Calculated properties

Au2 Ba2 Ir1 [Cmcm, orthorhombic], (010) facet; r2SCAN; work function φ: 1.94 eV